DFT results

HSE06 on r2SCAN geometries run on amorphous InGaZnO4, O atom (bonded to 2 In and 2 Ga; to 2 Ga and 1 Zn without the defect; 1.70 Å from the defect) at an O vacancy holding one H (charge -1; as H on metal; the missing O was bonded to 2 Ga and 1 Zn; nearest metals In at 2.0 Å, In at 2.1 Å, In at 2.4 Å, Ga at 2.8 Å and Ga at 3.5 Å) (remark: such values missed their lab check; a learned potential made the glass; it may ionize in a larger cell; metals trap two of the electrons, and in HSE06 such forms are almost never as stable as charge +1) finished: C_Q (e²qQ/h) of ¹⁷O = 2.11 MHz